Computed values

Within r2SCAN, Ni<sub>4</sub>TbP<sub>2</sub> (P4<sub>2</sub>/mnm) is found to have a resistivity at 300 K of 52.5 μΩ cm. ZrSi (I4<sub>1</sub>/amd) was studied in r2SCAN, where its resistivity at 300 K equals 16.9 μΩ cm. Experiment gives ZrSi (phase not stated) a resistivity of 49 μΩ cm (298 K).